1. Al2Ge2TeSe [P2/m]: r2SCAN0 calculated smallest direct gap 2.407 eV
2. Sr2NaKCl6 [R3], (10-10) biaxial strain, ε = -2.4%: LC-ωPBE calculated smallest direct gap 12.00 eV
3. C26H12Se8 [P-1]: HSE06+D3(BJ) calculated smallest direct gap 2.478 eV
4. Te2BiAsCl2 [Cm]: DD-PBE0+SOC (remark: doubtful: the k-points may have missed a band edge, or a crossing of bands) calculated smallest direct gap 0.987 eV
5. CdRb2GeSe4 [I-4], using the K2CdGeSe4 cell parameters: hybrid DFT (HSE06) calculated smallest direct gap 2.659 eV, median energy of the optical transitions 6.491 eV
6. RbCN [R3m]: HSE12 calculated smallest direct gap 7.763 eV
7. AlGa7TeSe7 [P3m1], at p = 2 GPa: evGW0@PBEsol calculated smallest direct gap 1.742 eV
8. Zn3Hg3Se4Te2 [Cm]: hybrid DFT (HSE06) calculated smallest direct gap 0.786 eV